At the ωB97M-V/SMD//B3LYP-D4 with no outer waters level, aqueous [Ti(C6H4O2)2(OH)(H2O)]⁻ (distorted octahedral, singlet, ligand bound by 4 phenolic O; ligand, in any protonation state: catecholate) shows a lowest Wiberg bond order from Ti to the ligand's phenolic O of 0.59, a highest Wiberg bond order from Ti to the ligand's phenolic O of 0.71, a Wiberg bond order of the Ti–hydroxide bond of 0.89 and a Wiberg index of the titanium–water bond of 0.30.